Computed values

Sc2Ru5ZnB2 in P4/mbm / r²SCAN / Zn quadrupolar coupling constant C<sub>Q</sub> (absolute value) 1.89 MHz / Zn NQR frequency ν<sub>NQR</sub> (highest line) 0.568 MHz / electric field gradient (EFG) V<sub>zz</sub> at boron nuclei 0.26 ×10²¹ V/m² / EFG asymmetry parameter η at the B site 0.24 / B quadrupolar coupling constant C<sub>Q</sub> (absolute value) 0.259 MHz / B NQR frequency ν<sub>NQR</sub> (highest line) 0.131 MHz
SbH<sub>3</sub>SO<sub>4</sub>F<sub>6</sub> in P-1, no. 2 / r2SCAN+rVV10 / S quadrupolar coupling constant C<sub>Q</sub> (absolute value) 8.78 MHz / S NQR frequency ν<sub>NQR</sub> (highest line) 4.50 MHz
Au<sub>4</sub>KCsP<sub>2</sub> in I-4m2, no. 119 / r2SCAN+rVV10 / K quadrupolar coupling constant C<sub>Q</sub> (absolute value) 2.12 MHz / K NQR frequency ν<sub>NQR</sub> (highest line) 1.06 MHz
AlZn<sub>4</sub>Ba<sub>4</sub> in P4<sub>2</sub>/n, no. 86 / r²SCAN / Zn quadrupolar coupling constant C<sub>Q</sub> (absolute value) 15.4 MHz / Zn NQR frequency ν<sub>NQR</sub> (highest line) 4.63 MHz / electric field gradient (EFG) V<sub>zz</sub> at aluminum nuclei 0.92 ×10²¹ V/m² / EFG asymmetry parameter η at the Al site 0.00 / Al quadrupolar coupling constant C<sub>Q</sub> (absolute value) 3.26 MHz / Al NQR frequency ν<sub>NQR</sub> (highest line) 0.978 MHz
ScSr<sub>2</sub>TeO<sub>6</sub> in R-3, no. 148 / r²SCAN / Sc quadrupolar coupling constant C<sub>Q</sub> (absolute value) 4.52 MHz / Sc NQR frequency ν<sub>NQR</sub> (highest line) 0.968 MHz / electric field gradient (EFG) V<sub>zz</sub> at tellurium nuclei 0.09 ×10²¹ V/m² / EFG asymmetry parameter η at the Te site 0.00 / electric field gradient (EFG) V<sub>zz</sub> at oxygen nuclei 7.91 ×10²¹ V/m² / EFG asymmetry parameter η at the O site 0.16
AuPd<sub>2</sub>Mg<sub>2</sub> in C2/m, no. 12 / r²SCAN / Pd quadrupolar coupling constant C<sub>Q</sub> (absolute value) 33.3 MHz / Pd NQR frequency ν<sub>NQR</sub> (highest line) 9.14 MHz
Sn<sub>4</sub>CuSr in P2<sub>1</sub>/m, no. 11 / r²SCAN / Cu quadrupolar coupling constant C<sub>Q</sub> (absolute value) 2.51 MHz / Cu NQR frequency ν<sub>NQR</sub> (highest line) 1.41 MHz
ZnVO<sub>5</sub>P in C2/c, no. 15 / r2SCAN+U / V quadrupolar coupling constant C<sub>Q</sub> (absolute value) 11.3 MHz / V NQR frequency ν<sub>NQR</sub> (highest line) 2.39 MHz / electric field gradient (EFG) V<sub>zz</sub> at phosphorus nuclei 2.06 ×10²¹ V/m² / EFG asymmetry parameter η at the P site 0.55